Simulation summary

## amorphous In-Ga-Zn-O (In:Ga:Zn = 1:3:2), O atom (bonded to 1 Ga and 3 Zn; 3.56 Å from the defect) at an O vacancy (charge +2; the missing O was bonded to 2 In and 2 Zn; nearest metals In at 2.0 Å, In at 2.2 Å, Zn at 2.7 Å, Zn at 3.2 Å and Zn at 3.7 Å)
LAK on r2SCAN geometries results
remark: such values missed their lab check; a learned potential made the glass
¹⁷O quadrupolar coupling constant C_Q: 2.20 MHz

## amorphous In-Ga-Zn oxide (In:Ga:Zn = 5:1:3), O atom (neighbours Zn at 2.01 Å (which has 4 O), In at 2.11 Å (5 O), In at 2.17 Å (7 O), In at 2.30 Å (6 O); 2.51 Å from the defect) at an O vacancy (charge +2; the missing O was bonded to 2 In and 1 Zn; nearest metals Zn at 2.0 Å, In at 2.4 Å, In at 2.5 Å, In at 3.4 Å and In at 3.5 Å)
r2SCAN results
remark: such values missed their lab check; a learned potential made the glass; the sign means little, as η is near 1
¹⁷O quadrupolar coupling constant C_Q: 2.19 MHz
EFG tensor asymmetry: 0.91

## low-density a-InGaZnO₄ (ρ = 4.75 g/cm³), O atom (bonded to 2 In and 2 Zn; 2.64 Å from the defect) at an O vacancy holding two H (charge 0; as two H on metals; the missing O was bonded to 1 In and 3 Zn; nearest metals Zn at 1.9 Å, In at 2.0 Å, Zn at 2.1 Å, Zn at 2.9 Å and Zn at 3.1 Å)
LAK on r2SCAN geometries results
remark: such values missed their lab check; a learned potential made the glass; the sign means little, as η is near 1
¹⁷O quadrupolar coupling constant C_Q: 2.16 MHz

## amorphous In-Ga-Zn-O (In:Ga:Zn = 2:2:1), O atom (bonded to 3 In and 1 Zn; 3.65 Å from the defect) at interstitial H (charge -1; as a hydroxyl; nearest metals Ga at 2.7 Å, Zn at 2.7 Å, In at 2.9 Å, In at 2.9 Å and In at 3.1 Å)
HSE06 on r2SCAN geometries results
remark: such values missed their lab check; a learned potential made the glass; metals trap two of the electrons, and in HSE06 such forms are almost never as stable as charge +1
¹⁷O quadrupolar coupling constant C_Q: 1.32 MHz

## amorphous In-Ga-O with In:Ga = 1:1, O atom (bonded to 3 Ga; 3.34 Å from the defect) at an O vacancy holding two H (charge +2; as one H on metal and a hydroxyl; the missing O was bonded to 1 In and 2 Ga; nearest metals In at 2.0 Å, Ga at 2.2 Å, Ga at 2.2 Å, Ga at 3.2 Å and In at 3.3 Å)
r2SCAN results
remark: such values missed their lab check; a learned potential made the glass; the structure isn't a minimum in HSE06
¹⁷O quadrupolar coupling constant C_Q: 5.99 MHz
EFG tensor asymmetry: 0.39

## amorphous In-Zn-O with In:Zn = 1:2, O atom (bonded to 3 In and 1 Zn; 2.42 Å from the defect) at an O vacancy (charge 0; the missing O was bonded to 2 In and 2 Zn; nearest metals In at 1.5 Å, Zn at 1.9 Å, In at 2.6 Å, Zn at 3.0 Å and Zn at 3.0 Å)
HSE06 on r2SCAN geometries results
remark: such values missed their lab check; a learned potential made the glass; the sign means little, as η is near 1
¹⁷O quadrupolar coupling constant C_Q: 2.65 MHz

## amorphous In-Ga-Zn-O (In:Ga:Zn = 10:1:1), O atom (bonded to 4 In; 3.02 Å from the defect) at interstitial H (charge -1; as a hydroxyl; nearest metals In at 2.4 Å, In at 2.5 Å, In at 2.5 Å, In at 2.6 Å and In at 3.1 Å)
HSE06 on r2SCAN geometries results
remark: such values missed their lab check; a learned potential made the glass; it may ionize in a larger cell; metals trap two of the electrons, and in HSE06 such forms are almost never as stable as charge +1; includes a lasting rearrangement of the glass
¹⁷O quadrupolar coupling constant C_Q: -1.84 MHz

## amorphous Ga-Zn oxide (Ga:Zn = 2:1), O atom (bonded to 3 Ga; 2.55 Å from the defect) at an O vacancy holding two H (charge 0; as two H on metals; the missing O was bonded to 3 Ga; nearest metals Ga at 1.6 Å, Ga at 2.2 Å, Ga at 3.1 Å, Zn at 3.2 Å and Ga at 3.3 Å)
HSE06 on r2SCAN geometries results
remark: such values missed their lab check; a learned potential made the glass
¹⁷O quadrupolar coupling constant C_Q: 5.19 MHz

## amorphous In-Zn-O with In:Zn = 1:1, O atom (bonded to 1 In and 3 Zn at 1.93 to 2.24 Å), undefected host, quenched structure no. 2
HSE06 on r2SCAN geometries results
remark: such values missed their lab check; a learned potential made the glass
¹⁷O quadrupolar coupling constant C_Q: 1.64 MHz

## amorphous-phase In₂O₃, O atom (bonded to 4 In; 3.37 Å from the defect) at an O vacancy holding one H (charge +1; as H on metal; the missing O was bonded to 4 In; nearest metals In at 2.2 Å, In at 2.2 Å, In at 2.4 Å, In at 2.6 Å and In at 3.6 Å)
HSE06 on r2SCAN geometries results
remark: such values missed their lab check; a learned potential made the glass; includes a lasting rearrangement of the glass
¹⁷O quadrupolar coupling constant C_Q: -1.80 MHz

## amorphous In-Zn-O with In:Zn = 2:1, O atom (bonded to 2 In and 2 Zn; to 1 In and 2 Zn without the defect; 3.06 Å from the defect) at interstitial H (charge -1; as a hydroxyl; nearest metals Zn at 2.3 Å, Zn at 2.5 Å, In at 2.7 Å, In at 2.9 Å and In at 2.9 Å)
LAK on r2SCAN geometries results
remark: such values missed their lab check; a learned potential made the glass; it may ionize in a larger cell; metals trap two of the electrons, and in HSE06 such forms are almost never as stable as charge +1; includes a lasting rearrangement of the glass
¹⁷O quadrupolar coupling constant C_Q: -2.40 MHz

## amorphous In-Ga oxide (In:Ga = 1:2), O atom (bonded to 1 In and 2 Ga at 1.81 to 2.12 Å), defect-free, quenched sample 1
r2SCAN with semicore states results
remark: such values missed their lab check; a learned potential made the glass
¹⁷O quadrupolar coupling constant C_Q: 5.48 MHz

## amorphous In-Ga-Zn-O (In:Ga:Zn = 2:1:1), O atom (bonded to 3 In and 1 Zn; 3.30 Å from the defect) at an O vacancy (charge +2; the missing O was bonded to 1 In, 1 Ga and 2 Zn; nearest metals Zn at 1.9 Å, Ga at 2.0 Å, In at 2.0 Å, Zn at 2.7 Å and Zn at 3.7 Å)
r2SCAN results
remark: such values missed their lab check; a learned potential made the glass; includes a lasting rearrangement of the glass
¹⁷O quadrupolar coupling constant C_Q: 1.75 MHz
EFG tensor asymmetry: 0.51

## amorphous Ga-Zn-O with Ga:Zn = 1:5, O atom (bonded to 1 Ga and 2 Zn at 1.90 to 1.96 Å), undefected host, quenched structure no. 2
HSE06 on r2SCAN geometries results
remark: such values missed their lab check; a learned potential made the glass
¹⁷O quadrupolar coupling constant C_Q: 5.94 MHz

## amorphous In-Ga-Zn-O (In:Ga:Zn = 3:1:2), O atom (bonded to 3 In and 1 Zn at 1.98 to 2.17 Å), undefected host, quenched structure no. 5
r2SCAN results
remark: such values missed their lab check; a learned potential made the glass
¹⁷O quadrupolar coupling constant C_Q: 1.13 MHz
EFG tensor asymmetry: 0.62

## amorphous In-Zn oxide (In:Zn = 1:5), O atom (neighbours Zn at 1.97 Å (which has 4 O), Zn at 2.03 Å (5 O), In at 2.21 Å (6 O), In at 2.22 Å (6 O); 3.74 Å from the defect) at an O vacancy (charge +2; the missing O was bonded to 3 In; nearest metals In at 2.1 Å, In at 2.3 Å, In at 2.9 Å, Zn at 2.9 Å and Zn at 3.1 Å)
HSE06 on r2SCAN geometries results
remark: such values missed their lab check; a learned potential made the glass; includes a lasting rearrangement of the glass
¹⁷O quadrupolar coupling constant C_Q: -2.92 MHz
EFG tensor asymmetry: 0.36

## amorphous In-Ga-Zn oxide (In:Ga:Zn = 1:3:6), O atom (bonded to 1 In, 1 Ga and 2 Zn; 3.37 Å from the defect) at an O vacancy (charge +2; the missing O was bonded to 1 Ga and 3 Zn; nearest metals Zn at 2.1 Å, Ga at 2.3 Å, Zn at 2.5 Å, Zn at 2.6 Å and Zn at 3.1 Å)
r2SCAN results
remark: such values missed their lab check; a learned potential made the glass; includes a lasting rearrangement of the glass
¹⁷O quadrupolar coupling constant C_Q: -2.87 MHz
EFG tensor asymmetry: 0.22

## amorphous Ga-Zn-O with Ga:Zn = 1:1, O atom (bonded to 2 Ga and 2 Zn; to 2 Ga and 1 Zn without the defect; 3.12 Å from the defect) at an O vacancy (charge 0; the missing O was bonded to 2 Ga and 1 Zn; nearest metals Zn at 1.6 Å, Ga at 1.6 Å, Ga at 2.7 Å, Zn at 3.7 Å and Ga at 3.7 Å)
r2SCAN results
remark: such values missed their lab check; a learned potential made the glass
¹⁷O quadrupolar coupling constant C_Q: 5.30 MHz
EFG tensor asymmetry: 0.36

## amorphous In-Ga-Zn-O (In:Ga:Zn = 1:1:2), O atom (bonded to 2 In and 2 Zn; 3.20 Å from the defect) at interstitial H (charge +1; as a hydroxyl; nearest metals Zn at 2.2 Å, Zn at 2.5 Å, In at 2.6 Å, In at 2.8 Å and In at 2.8 Å)
HSE06 on r2SCAN geometries results
remark: such values missed their lab check; a learned potential made the glass
¹⁷O quadrupolar coupling constant C_Q: -2.86 MHz

## amorphous In-Ga-Zn-O (In:Ga:Zn = 4:2:3), O atom (neighbours Ga at 1.84 Å (which has 3 O), Zn at 1.90 Å (4 O), In at 2.08 Å (5 O); 2.02 Å from the defect) at an O vacancy holding one H (charge +1; as H on metal; the missing O was bonded to 2 In and 2 Ga; nearest metals Ga at 1.8 Å, Ga at 2.1 Å, In at 2.5 Å, In at 2.5 Å and Zn at 3.2 Å)
HSE06 on r2SCAN geometries results
remark: such values missed their lab check; a learned potential made the glass
¹⁷O quadrupolar coupling constant C_Q: 5.67 MHz
EFG tensor asymmetry: 0.25

## amorphous Ga-Zn oxide (Ga:Zn = 1:2), O atom (bonded to 2 Ga and 2 Zn; 3.89 Å from the defect) at interstitial H (charge +1; as a hydroxyl; nearest metals Ga at 2.4 Å, Zn at 2.4 Å, Zn at 2.4 Å, Zn at 2.7 Å and Zn at 2.9 Å)
LAK on r2SCAN geometries results
remark: such values missed their lab check; a learned potential made the glass; includes a lasting rearrangement of the glass
¹⁷O quadrupolar coupling constant C_Q: -0.53 MHz

## amorphous In-Zn-O with In:Zn = 1:3, O atom (bonded to 1 In and 3 Zn; 3.27 Å from the defect) at an O vacancy (charge +2; the missing O was bonded to 3 In and 1 Zn; nearest metals Zn at 1.7 Å, In at 2.6 Å, In at 2.7 Å, In at 2.8 Å and Zn at 3.2 Å)
HSE06 on r2SCAN geometries results
remark: such values missed their lab check; a learned potential made the glass; includes a lasting rearrangement of the glass
¹⁷O quadrupolar coupling constant C_Q: -2.71 MHz

## amorphous In-Ga-Zn-O (In:Ga:Zn = 2:3:1), O atom (bonded to 2 Ga and 2 Zn; to 1 In, 2 Ga and 1 Zn without the defect; 1.84 Å from the defect) at an O vacancy holding one H (charge -1; as H on metal; the missing O was bonded to 1 In, 2 Ga and 1 Zn; nearest metals Zn at 1.5 Å, Ga at 1.8 Å, Ga at 2.1 Å, Zn at 2.6 Å and In at 3.6 Å)
r2SCAN results
remark: such values missed their lab check; a learned potential made the glass; metals trap two of the electrons, and in HSE06 such forms are almost never as stable as charge +1
¹⁷O quadrupolar coupling constant C_Q: 2.74 MHz
EFG tensor asymmetry: 0.65